Calculated properties

When tetragonal HfAuAg (I4mm) is calculated with PBEsol+U, the N(E) within ~0.2 eV of E<sub>F</sub> is 0.514 states/eV per atom and the average band velocity magnitude at E<sub>F</sub> is 2.461 10⁵ m/s.